Computed values

Formula; Space group; Theory; Density [g/cm³]; States at Fermi level [per eV per atom]
Ca2Zn3Ga; P63/mmc; DFT-LDA; 5.28; 0.34